## [Mn(C6H5O7)(H2O)3] in aqueous solution, octahedral, quintet, ligand bound by 1 alcohol O and 2 carboxyl O, protonated at carboxyl O; ligand, in any protonation state: citrate
ωB97M-V/SMD//B3LYP-D4 with no outer waters results
Mn–O Wiberg bond order to the ligand's alcohol group: 0.66
min. Wiberg BO for Mn–O(carboxyl): 0.22
maximum Mn–O(carboxyl) Wiberg bond index (WBI): 0.41
smallest Wiberg bond order among the Mn–OH2 bonds: 0.16
WBI_max(Mn–OH₂): 0.26